crystal  space group  method  remark  result
BiAuSe  Pca21  r2SCAN+D4  -  shear elastic modulus 12 GPa; modulus of elasticity 33 GPa
CuGaTeSe  Pmm2  r2SCAN meta-GGA  -  bulk modulus K 61 GPa
β-magnesium molybdate  -  r2SCAN meta-GGA  -  calculated Kane energy parameter of the lowest vertical band-to-band transition 0.00 eV
SrIr2Sn2  P4/nmm  r2SCAN+rVV10  -  density 10.73 g cm⁻³; energy relative to competing phases -15 meV atom⁻¹; cohesive energy per atom 5.34 eV per atom; electronic density of states at the Fermi level N(E_F) 0.46 per eV per atom
GaNb3O9  Pmc21  r2SCAN meta-GGA  -  E_f -2.65 eV per atom
Pr2Cu5Al5  Pmmm  r2SCAN meta-GGA  -  shear elastic modulus 54 GPa; modulus of elasticity 137 GPa
L12 Fe3Ga  Pm-3m  DFT (PBEsol)  -  mean spin polarisation of the phonon-limited current 40 %; maximum spin polarization of the phonon-limited current over all directions 40 %; unsigned mean current spin polarisation with phonon scattering alone 40 %; lowest principal resistivity ρ_min at room temperature (phonon scattering only) 21.61 μΩ·cm
(211)-oriented PbPr2Se4 surface  I-42d  r2SCAN meta-GGA  -  E_surf 0.55 J m⁻²
(110)-oriented Sr14Nb6O29 surface  P1  r2SCAN+rVV10  may be polar  E_surf 1.07 J m⁻²
Ag2CdSiTeSe3  Cm  HSE06 hybrid DFT  -  atomic volume 27.3 Å^3/atom
UAl  Cmcm  r2SCAN meta-GGA  -  density 11.42 g cm⁻³; energy relative to competing phases 113 meV atom⁻¹; cohesive energy per atom 4.62 eV per atom; electronic density of states at the Fermi level N(E_F) 1.31 per eV per atom
(10-11)-oriented Ti2NbO6 surface  P-31m  r2SCAN meta-GGA  -  work function Φ 4.24 eV